Simulation summary

According to HSE06, a neutral Tl vacancy (6-fold site) in Fr2Tl3I5 in C2/m (30-atom cell, from the pure elements) (remark: doubtful: it includes the strain energy of another functional's geometry) has a formation enthalpy of 2.3 eV.
At the PBEsol level, a neutral In vacancy (site 3 of 3) in Au2In3Sn in P-4m2 (24-atom cell, from the pure elements) (remark: doubtful) shows a formation enthalpy of 0.9 eV.
At the PBEsol level, a neutral Zr-site vacancy (V_Zr) in Zr4Bi3 in I-43d, #220 (28-atom cell, Zr-rich) shows a formation enthalpy of 0.8 eV.
According to MACE-MPA-0+D3(BJ) (machine-learned potential), a neutral Ta-site vacancy (V_Ta) (site 2 of 2) in LaAlTa2O8 in Cm, #8 (48-atom cell, from the pure elements) has a formation enthalpy of 12.0 eV.
At the PET-OMat-S (machine-learned potential) level, a neutral Hf-on-Sn antisite defect (Hf_Sn) in Mg2HfSnO6 in R3, #146 (40-atom cell, from the pure elements) shows a formation enthalpy of -5.6 eV.
At the HSE06 level, a neutral C interstitial in Ca3Ag2Al7 in R-3m (48-atom cell, from the pure elements) (remark: doubtful: it includes the strain energy of another functional's geometry) shows a formation enthalpy of 2.0 eV.
At the PBEsol level, a neutral B-site vacancy (V_B) in BaRu2BP in I4mm, #107 (25-atom cell, from the pure elements) shows a formation enthalpy of 3.1 eV.
According to HSE06, a neutral Zn-on-Hf antisite (next to 8 Zn) in Hf4IrZn3 in Pmmm (32-atom cell, from the pure elements) (remark: doubtful: it includes the strain energy of another functional's geometry) has a formation enthalpy of 0.3 eV.
At the PBEsol level, a neutral Au self-interstitial (Au_i) in Ni3Au2CuSn6 in P-31m, #162 (36-atom cell, from the pure elements) shows a formation enthalpy of 0.0 eV.
At the HSE06 level, a neutral Zn-on-Bi antisite (4-fold site) in Ca2MgZnBi4 in I-4m2 (32-atom cell, from the pure elements) (remark: doubtful: it includes the strain energy of another functional's geometry) shows a formation enthalpy of 2.0 eV.
According to PBEsol, the neutral N interstitial (N_i) in Ca4Mg in Cc, #9 (30-atom cell, Ca-rich) has a formation enthalpy of -2.2 eV.
According to HSE06, a neutral Pt-site vacancy (v_Pt) (next to 8 Pt and 4 V) in VPt6Pd in P4/mmm, #123 (32-atom cell, from the pure elements) (remark: doubtful: it includes the strain energy of another functional's geometry) has a formation enthalpy of 1.2 eV.
At the HSE06 level, a neutral Cd-site vacancy (V_Cd) in CdZn3Se2Te2 in Pmm2, #25 (32-atom cell, from the pure elements) (remark: doubtful: it includes the strain energy of another functional's geometry) shows a formation enthalpy of 2.7 eV.
According to r²SCAN+SOC, a neutral Rh vacancy in MgY2Rh in P4/mmm (32-atom cell, from the pure elements) (remark: doubtful: it includes the strain energy of another functional's geometry) has a formation enthalpy of 1.9 eV.
At the r2SCAN level, a neutral Si-site vacancy (V_Si) in Ti4SiC2S in P-6m2, #187 (32-atom cell, from the pure elements) shows a formation enthalpy of 1.9 eV.
At the mBEEF level, a neutral Ta self-interstitial (Ta_i) in Ta2AlC in R3m, #160 (28-atom cell, from the pure elements) (remark: doubtful: it includes the strain energy of another functional's geometry) shows a formation enthalpy of 2.9 eV.